Calculated properties

Within r²SCAN-D4//ωB97X-D3(BJ), cleavage of the SiCl3–NiPr2 bond in gas-phase SiCl3(NiPr2) (remark: not checked against measurements) is found to have a BDE(0 K) of 3.70 eV. the removal of one hydrogen atom from an isolated MoH(CO)2 molecule to leave Mo(CO)2 was studied in r²SCAN-D4//ωB97X-D3(BJ) (remark: not checked against measurements; a ground state's spin is unsure), where its BDE(0 K) equals 2.78 eV. the gas-phase dissociation C5Me5H → C5Me5 + H (parent molecule: pentamethylcyclopentadiene) was studied in ωB97M-V//ωB97X-D3(BJ) (remark: not checked against measurements), where its BDE(0 K) equals 3.29 eV. Within ωB97M-V//ωB97X-D3(BJ), the gas-phase dissociation AlH2(NMe3) → AlH(NMe3) + H (remark: not checked against measurements) is found to have a BDE(0 K) of 2.38 eV. the gas-phase dissociation ZnEt(OiPr) → ZnEt + OiPr was studied in B2GP-PLYP-D3(BJ)//ωB97X-D3(BJ) (remark: not checked against measurements), where its BDE(0 K) equals 3.80 eV. the removal of one fluorine atom from an isolated W(CF3)F5 molecule to leave W(CF3)F4 was studied in B2GP-PLYP-D3(BJ)//ωB97X-D3(BJ) (remark: not checked against measurements), where its BDE(0 K) equals 4.41 eV. the gas-phase dissociation AsClBr → AsBr + Cl was studied in B2GP-PLYP-D3(BJ)//ωB97X-D3(BJ) (remark: not checked against measurements), where its BDE(0 K) equals 3.07 eV. Within r²SCAN-D4//ωB97X-D3(BJ), the removal of one hydrogen atom from an isolated AlH2(NH2) molecule to leave AlH(NH2) (remark: not checked against measurements) is found to have a BDE(0 K) of 3.47 eV. the gas-phase dissociation Al(NMe2)2 → Al(NMe2) + NMe2 was studied in CCSD(T)//ωB97X-D3(BJ) (remark: not checked against measurements), where its BDE(0 K) equals 2.01 eV. the unimolecular gas-phase decomposition of As(NH2) to As + NH2 was studied in CCSD(T)//ωB97X-D3(BJ) (remark: not checked against measurements; a ground state's spin is unsure), where its BDE(0 K) equals 2.49 eV. the gas-phase dissociation CH2FCF2 → CH2FCF + F (parent molecule: 1,1,2-trifluoroethyl radical) was studied in B2GP-PLYP-D3(BJ)//ωB97X-D3(BJ) (remark: not checked against measurements), where its BDE(0 K) equals 4.63 eV. the gas-phase dissociation PMe2(SMe) → PMe(SMe) + CH3 was studied in PBE0-D3(BJ)//ωB97X-D3(BJ) (remark: not checked against measurements), where its BDE(0 K) equals 2.80 eV. the gas-phase dissociation MoCl3(OMe) → MoCl3 + OCH3 was studied in CCSD(T)//ωB97X-D3(BJ) (remark: not checked against measurements), where its BDE(0 K) equals 3.35 eV. the gas-phase dissociation BrF4 → BrF3 + F was studied in B2GP-PLYP-D3(BJ)//ωB97X-D3(BJ) (remark: not checked against measurements), where its BDE(0 K) equals 1.04 eV. the removal of one oxygen atom from an isolated BrO2 molecule to leave BrO was studied in ωB97M-V//ωB97X-D3(BJ) (remark: not checked against measurements), where its BDE(0 K) equals 1.90 eV. Within B2GP-PLYP-D3(BJ)//ωB97X-D3(BJ), the gas-phase dissociation IrCl2Br2 → IrCl2Br + Br (remark: not checked against measurements; a ground state's spin is unsure) is found to have a BDE(0 K) of 1.90 eV.